First-principles data

[RPBE//rev-vdW-DF2] CH₃N(CH₃)CH₂CH₂NCH₃(ads) → CH₃N(CH₃)CH₂CHNCH₃(ads) + H(ads) on NiSi(111) with mixed Ni/Si termination (remark: not checked against measurements): Δ_rE for separately adsorbed species = -0.32 eV
[r2SCAN+rVV10//rev-vdW-DF2] bond cleavage in Mo(NH₂)F* yielding Mo(NH)F* and H* on the Mo/N-terminated (001) facet of β-phase Mo₂N (remark: this method puts whole depositions too far uphill): Δ_rE for separately adsorbed species = -0.19 eV
[r2SCAN+rVV10//rev-vdW-DF2] AlCl* → Al* + Cl* on CoAl(110) (Al/Co termination) (remark: this method puts whole depositions too far uphill; the slab's lower magnetic state isn't used): Δ_rE for separately adsorbed species = 0.50 eV
[optB88-vdW//r2SCAN+rVV10] a-Si₃N₄ with an areal density of 4.3 per nm² for NH₂ and 4.3 per nm² for NH, reaction N-H* + ZrCp(NMe2)3 → N-Zr(C5H5)(NMe2)2* + HNMe2 (ZrCp(NMe2)3 = (cyclopentadienyl)tris(dimethylamido)zirconium), lateral cell area: 1.16 nm² (remark: not checked against measurements; its edge-sharing tetrahedra may be unusually reactive; one patch of a glass that a learned potential made; the slab has a lower form): ΔE_rxn (separated reactants → adsorbed products) = -1.22 eV, ΔE_r for non-interacting reactants going to non-interacting products = -0.95 eV, desorption energy E_des of the gas-phase product = 0.27 eV
[r2SCAN+rVV10] amorphous SiO₂ with 4.1 OH/nm², reaction [C2H3O2]* + HfCp2Cl2 → Cl* + [C2H3O2]Hf(C5H5)2Cl (HfCp2Cl2 = dichlorobis(cyclopentadienyl)hafnium) at a full inhibitor layer of acetic acid (bound by AcOH + OH* → C2H3O2* + H2O; 3.4 per nm²), lateral cell area: 1.45 nm² (remark: not checked against measurements; a spectator ligand has slipped on or left its metal; one patch of a glass that a learned potential made; the slab has a lower form): ΔE_rxn (separated reactants → adsorbed products) = 0.20 eV
[r2SCAN+rVV10//rev-vdW-DF2] HCN(a) → CN(a) + H(a) on the Co(0001) facet (remark: not checked against measurements): Δ_rE for separately adsorbed species = -0.04 eV
[r2SCAN+rVV10//rev-vdW-DF2] breakdown of CH₂C(O)CHC(CH₂)O already adsorbed on ruthenium (101̄5) into CH₂C(CH)O* and CH₂CO* (remark: not checked against measurements): Δ_rE for separately adsorbed species = 0.26 eV
[r2SCAN+rVV10//rev-vdW-DF2] splitting of chemisorbed SiH₂I into adsorbed SiH₂ and an iodine adatom on Si-terminated Mo₃Si(110) (remark: not checked against measurements): Δ_rE for separately adsorbed species = -0.52 eV
[rev-vdW-DF2//r2SCAN+rVV10] W(110) (clean surface), reaction Ru(acac)2(CO)2 → C12H13O6Ru* + H* (by C-H scission; Ru(acac)2(CO)2 = bis(acetylacetonato)dicarbonylruthenium), lateral cell area: 1.48 nm² (remark: not checked against measurements): ΔE_rxn (separated reactants → adsorbed products) = -4.55 eV
[rev-vdW-DF2] CH₂N_ads → CH₂_ads + N_ads step on the Ru/Si-terminated surface of CsCl-type RuSi(110) (remark: not checked against measurements): Δ_rE for separately adsorbed species = 0.97 eV
[rev-vdW-DF2 on r2SCAN+rVV10 geometries] Si₄O₅N₂ in the amorphous state, reaction Si-O + HF → Si-F + H-O of one molecule with one Si-O bond, attack at Si bearing 2 O and 2 N, leaving O attached to 2 Si with a bond angle of 91°, at one 1.65 Å bond selected for a low-energy product (remark: the same calculation in r2SCAN+rVV10 missed its lab check on reaction energies; a learned potential made the glass; the attacked bond doesn't fully break): energy change on reaction, starting from the free gas and the gas-free glass (negative when favoured) = -1.28 eV
[RPBE//rev-vdW-DF2] decomposition SiH₃* → SiH₂* + H* over Si-terminated IrSi(011), indexed with b < a < c (remark: not checked against measurements): Δ_rE for separately adsorbed species = -0.21 eV
[RPBE//rev-vdW-DF2] the reaction CH3CH2CH* → CH3CH2C* + H* on Si/Ti-terminated C54-TiSi2(131) (axes a < b < c) (remark: not checked against measurements): Δ_rE for separately adsorbed species = 0.41 eV
[rev-vdW-DF2] decomposition CH₃CH₂CH* → CH₃CH₂C* + H* over Si-terminated PtSi(011), indexed with b < a < c (remark: not checked against measurements; the surface itself rearranges): Δ_rE for separately adsorbed species = 0.34 eV
[RPBE//rev-vdW-DF2] breakdown of Mo(C₂H₄)F₄ already adsorbed on molybdenum (110) into MoF₄* and C₂H₄* (remark: this method puts whole depositions too far uphill): Δ_rE for separately adsorbed species = -0.47 eV
[optB88-vdW//rev-vdW-DF2] reaction Rh(hfac)(CO)* → Rh(hfac)* + CO* on Rh(111), hfac: hexafluoroacetylacetonate (remark: this method puts whole depositions too far uphill): Δ_rE for separately adsorbed species = 0.31 eV
[HSE06-D3(BJ)//r2SCAN+rVV10] Si(100)-(2×1), with one H on each dimer atom, reaction Si-H* + Si3H8 → Si-SiH3* + SiH3(SiH3), 1.18 nm² cell (remark: not checked against measurements): ΔE_rxn (separated reactants → adsorbed products) = -0.62 eV, ΔE_r for non-interacting reactants going to non-interacting products = -0.32 eV, desorption energy E_des of the gas-phase product = 0.30 eV
[optB88-vdW//r2SCAN+rVV10] amorphous WO₃ with 4.1 OH/nm² (model of the native oxide on W), reaction O-[C3H9Si]* + HfCl4 → O-HfCl3* + [C3H9Si]Cl at a full inhibitor layer of (dimethylamino)trimethylsilane (bound by SiMe3(NMe2) + H* → SiC3H9* + C2H7N; 2.7 per nm²), lateral cell area: 1.46 nm² (remark: not checked against measurements; one patch of a glass that a learned potential made): ΔE_rxn (separated reactants → adsorbed products) = 0.74 eV, ΔE_r for non-interacting reactants going to non-interacting products = 0.23 eV
[rev-vdW-DF2//r2SCAN+rVV10] GaSb(110) surface without adsorbates, reaction Al (adatom) + Ga (top layer) → Al (top layer) + Ga (adatom) (an adatom's exchange into the top layer), 1.58 nm² slab cell (remark: not checked against measurements): reaction energy = -0.37 eV
[r2SCAN+rVV10] hydroxylated (1̄11) surface of monoclinic ZrO₂, with 4.5 bridging OH groups per nm², reaction C4H12NSi* + H2O → C4H13NOSi + H* at a full inhibitor layer of bis(dimethylamino)dimethylsilane (bound by SiMe2(NMe2)2 + H* → SiC4H12N* + C2H7N; 2.3 per nm²), lateral cell area: 1.33 nm² (remark: this method missed its lab check on layers' densities and losses): ΔE_rxn (separated reactants → adsorbed products) = -0.07 eV, ΔE_r for non-interacting reactants going to non-interacting products = 1.19 eV, annealed-surface reaction energy, separated reactants to separated products = 1.03 eV, desorption energy E_des of the gas-phase product = 1.26 eV
[RPBE//rev-vdW-DF2] surface reaction Mo(OH)Cl₄(ads) + H(ads) → MoCl₄(ads) + H₂O(ads) on Si-terminated hexagonal MoSi₂(101̄1) (remark: this method puts whole depositions too far uphill; the surface itself rearranges): Δ_rE for separately adsorbed species = 0.76 eV
[rev-vdW-DF2] surface reaction Ta(CH₃)₂(ads) + H(ads) → Ta(CH₃)(ads) + CH₄(ads) on N-terminated ε-TaN(101̄1) (remark: this method puts whole depositions too far uphill): Δ_rE for separately adsorbed species = 0.97 eV
[rev-vdW-DF2//r2SCAN+rVV10] clean TiN (100) facet, reaction AlHMe2 → C2H6Al* + H* (by C-H scission, with the H going to the surface's N; AlHMe2 = hydridodimethylaluminium), lateral cell area: 1.16 nm² (remark: not checked against measurements): ΔE_rxn (separated reactants → adsorbed products) = -0.80 eV
[optB88-vdW//rev-vdW-DF2] the reaction SiHF3* → SiHF2* + F* on Co/Si-terminated CoSi(100) (remark: not checked against measurements): Δ_rE for separately adsorbed species = 0.37 eV
[optB88-vdW//rev-vdW-DF2] the reaction CH3N(CH3)CHC(CH3)O* → CH3N(CH)CH3* + CH3CO* on Ni-terminated δ-Ni2Si(100) (axes b < a < c) (remark: not checked against measurements): Δ_rE for separately adsorbed species = 0.61 eV
[rev-vdW-DF2//r2SCAN+rVV10] amorphous MoO₃, OH coverage 4.1 nm⁻² (native MoOx model), reaction O-H* + Ru(dmpd)2 → O-Ru(dmpd)* + Hdmpd (Ru(dmpd)2 = bis(2,4-dimethylpentadienyl)ruthenium), lateral cell area: 1.46 nm² (remark: not checked against measurements; one patch of a glass that a learned potential made): ΔE_r for non-interacting reactants going to non-interacting products = -0.13 eV
[optB88-vdW//rev-vdW-DF2] breakdown of CHCHCH already adsorbed on copper (111) into C₂H₂* and CH* (remark: not checked against measurements): Δ_rE for separately adsorbed species = 1.01 eV
[r2SCAN+rVV10//rev-vdW-DF2] SiBr₂* → SiBr* + Br* on Si-terminated TiSi(210) (b < c < a) (remark: not checked against measurements): Δ_rE for separately adsorbed species = 0.05 eV
[optB88-vdW//rev-vdW-DF2] splitting of chemisorbed SiCl₂F into adsorbed SiClF and a chlorine adatom on Si-terminated CoSi₂(111) (remark: not checked against measurements): Δ_rE for separately adsorbed species = 0.23 eV
[r2SCAN+rVV10//rev-vdW-DF2] CH₃N(CH₂)CH₂(ads) → CH₃N(CH)CH₂(ads) + H(ads) on IrAl(110) with mixed Al/Ir termination (remark: not checked against measurements): Δ_rE for separately adsorbed species = -0.27 eV
[r2SCAN+rVV10//rev-vdW-DF2] HCHO(a) → HCO(a) + H(a) on the Ni(111) facet (remark: not checked against measurements): Δ_rE for separately adsorbed species = -0.24 eV
[r2SCAN+rVV10] MgSiO₃ in the amorphous state, reaction Si-O + NH3 → Si-NH2 + H-O of one molecule with one Si-O bond, mean value for 3 representative bonds (remark: this method missed its lab check on reaction energies; a learned potential made the glass; the search is unsure in glasses with a metal; at some sites the attacked bond doesn't fully break; includes a settling of the glass itself; at some sites it includes a settling of the glass itself): energy change on reaction, starting from the free gas and the gas-free glass (negative when favoured) = 1.58 eV